At the DFT (PBEsol) level, WHfEuKO$_6$ (F-43m) shows a lattice constant a of 8.022 Å, a density of 8.355 g/cm³ and a mean distance to the nearest neighbour of 2.137 Å.
At the DFT (PBE) level, ordered Sc$_{0.5}$Al$_{0.5}$N (R-3m) shows a formation energy of -1.6 eV per atom.
According to PET-MAD-S 1.6+D3(BJ) (machine-learned potential), K4ZnAs2 (R-3m) has a lowest optical phonon at the zone centre (negative if imaginary) of 40.95 cm⁻¹.
According to rev-vdW-DF2, ReTiS$_2$Te$_2$ (P-6m2) (at 1 GPa) has a volume of 21 Å³ per atom.